First-principles data

According to r²SCAN+rVV10, a tetragonal Sn(101)/cubic BeS(111)B junction, lattice match 2 has a shortest film–substrate distance of 2.41 Å and a dipole potential step across the interface of -0.687 eV.
At the r²SCAN+rVV10 level, an orthorhombic CaAg(111)/hexagonal K₃Sb(101̄1) junction shows a shortest film–substrate distance of 2.98 Å and a dipole potential step across the interface of 1.77 eV.